Calculated properties

PBEsol run on OH-terminated α-cristobalite SiO₂(101) with 4.9 single Si-OH groups per nm², band of the bend of OH bonded to Ge (the higher in wavenumber of 2 such; one mode per cell) at the reacting site after the step Ge-O-H* + Hf(NMe2)4 → Ge-O-Hf(NMe2)3* + HNMe2 (earlier: GeCl4 binds at O-H and loses Cl as HCl, then H2O replaces the grafted group's Cl with OH, releasing HCl (three times)), 1.6 nm² surface cell (remark: not checked against measurements; the product may have lower forms) finished: infrared intensity per cell for polarization perpendicular to the surface = 6.7 km/mol
HSE06 run on V_O + H near the interface of a-Al₂O₃ on a-SiO₂, 0.5 Å from interface 1 on the amorphous SiO₂ side (remark: one site in one model) finished: net spin magnetic moment in charge state +1 = 0.00 Bohr magnetons, nearest-neighbor distance of the H atom, to Si, charge state +1 = 1.453 Å, IAO partial charge on H (charge state +1) = -0.13 e
r2SCAN run on amorphous gallium zinc oxide with an atomic Ga:Zn ratio of 5:1, O atom (bonded to 3 Ga; 4.00 Å from the defect) at interstitial H (charge -1; as a hydroxyl; nearest metals Zn at 2.3 Å, Ga at 2.3 Å, Ga at 2.4 Å, Ga at 2.7 Å and Ga at 3.0 Å) (remark: such values missed their lab check; a learned potential made the glass; metals trap two of the electrons; includes a lasting rearrangement of the glass) finished: NQCC C_Q for ¹⁷O = 5.62 MHz, quadrupolar asymmetry parameter ηQ = 0.10
TASK run on NH-decorated O vacancy near the interface of Al₂O₃ on an Si(001) substrate, depth 0.2 Å into a-Al₂O₃ above interface 1, the upper Si(001) face (remark: one site in one model; shallow levels aren't counted) finished: Fermi-level-independent charge state within the band gap of Si = 0.00 e
r2SCAN+rVV10 run on bare Cu(110), Si atom (in ClH2Si; bonded to 2 H and Cl, and to 5 Cu of the surface) of the adsorbed product of the step SiH2Cl2 → SiH2Cl* + Cl*, coverage 0.93 per nm² (remark: the product may have lower forms) finished: silicon–hydrogen bond length = 1.62 Å, silicon–chlorine bond length = 2.08 Å, shortest adsorbate–surface Si–Cu distance = 2.34 Å, longest adsorbate–surface Si–Cu bond = 2.66 Å, vertical position with respect to the top non-H surface atom prior to adsorption = 1.2 Å
r2SCAN run on an As vacancy near the interface of Al2O3 on As-terminated In0.5Ga0.5As(001), 9.7 Å into the In0.5Ga0.5As from interface 1, the upper As-terminated (001) face of In0.5Ga0.5As against Al2O3, at a site bonded to 2 Ga + 2 In (remark: one site in one model; the defect moves or rebonds away from this site; not converged with the cell's size; the same calculation in HSE06 missed its lab check) finished: spacing of the (q/q−1) and (q+1/q) charge transition levels, U_eff = ε(q/q−1) − ε(q+1/q), at q = -2 = -0.22 eV
r2SCAN with semicore states run on a-In–Ga–Zn–O with cation ratio In:Ga:Zn = 1:3:2, O atom (bonded to 1 In and 2 Ga at 1.81 to 2.17 Å), no defects, quench #6 (remark: such values missed their lab check; a learned potential made the glass) finished: NQCC C_Q for ¹⁷O = 4.85 MHz
PBEsol + non-self-consistent spin-orbit coupling on rescaled r2SCAN geometries run on Os in P63/mmc, free-standing 0.65 nm thick (0001) film, 3 atomic layers, with 7.7 O atoms/nm² adsorbed in an ordered layer on the top face finished: Fermi-level DOS normalized per conductor atom = 0.820 states/(eV atom)